At the HSE06 on r2SCAN+rVV10 geometries level, Ge-doped monoclinic ZrO2 (P21/c) with 6.25% of cation sites substituted (clamped to the polar phase's (001) plane at -2% biaxial strain, in its own lowest orientation, one quasi-random Zr30Ge2O64 cell) (remark: not checked against measurements) shows an E_HOMO − E_HOMO(polar Pca2_1 film), anion-aligned of 0.05 eV and a lowest unoccupied level relative to that of the polar Pca21 film, aligned at the anions of -0.33 eV.